DFT-r2SCAN run on tetragonal Zn2GaPN4 [I-4, tetragonal], +1% isotropic strain within the (001) plane finished: lowest optical phonon frequency at Γ (imaginary shown as negative) = 173.7 cm-1
DFT-r2SCAN run on cubic BaSrAlTaO6 [F-43m, cubic] finished: enthalpy of formation = -3.37 eV atom⁻¹
DFT-HSE06 run on tetragonal La6MnZnN2 [I4/mmm, tetragonal], -2.4% isotropic strain within the (110) plane (remark: doubtful) finished: average volume per atom = 24.8 Å³ per atom
DFT-r2SCAN run on orthorhombic W2IrAg [Pmmm, orthorhombic] finished: electron-phonon resistivity at 300 K = 18.9 μΩ·cm
DFT-PBEsol run on tetragonal Ta3Mo2 [I4/mmm, tetragonal] finished: lowest optical phonon frequency at Γ (imaginary shown as negative) = 69.15 cm-1
HISS+SOC run on KTaF6 [P42/mcm] finished: calculated E_g^dir = 9.623 eV
DFT-r2SCAN run on tetragonal TiCu5Sb [P4/mmm, tetragonal] finished: enthalpy of formation = 0.13 eV atom⁻¹
DFT-HSE06 run on cubic TiCrNiAl [F-43m, cubic], ε_[001] = -2.4%, uniaxial (remark: without LO-TO splitting) finished: ω_max(Γ) = 326 cm-1
optB88-vdW run on monoclinic Ba4PtP [P2/m, monoclinic] finished: calculated band gap E_g = 0.00 eV
DFT-PBEsol run on hexagonal LaZrNi4Ga2 [P-6m2, hexagonal] finished: bulk elastic modulus = 119 GPa
DFT-r2SCAN run on In3Ga3AlP7 [R3m] finished: directionally averaged hole effective mass (harmonic mean) = 0.238 m0
DFT-HSE06 run on orthorhombic MgSbAs [I212121, orthorhombic] finished: average volume per atom = 27.2 Å³ per atom
DFT-PBEsol run on monoclinic Ba2SrCaS4 [P2/m, monoclinic], +2.25% strain along the [100] axis, no transverse cell relaxation finished: lowest optical phonon frequency at Γ (imaginary shown as negative) = 67.01 cm-1
DFT-r2SCAN run on cubic RhRuAl2 [Fm-3m, cubic], in the RhCoAl2 lattice finished: density of states within about 0.2 eV of the Fermi energy = 0.233 states/eV per atom, Fermi-surface average of v_F = 9.598 10⁵ m/s
DFT-PBEsol run on monoclinic B5P2AsBi2 [C2, monoclinic], pressure: 10 GPa (remark: without LO-TO splitting) finished: ω_max(Γ) = 814 cm-1
DFT-HSE06 run on monoclinic CsHS [P21/m, monoclinic] (remark: without LO-TO splitting) finished: ω_max(Γ) = 2684 cm-1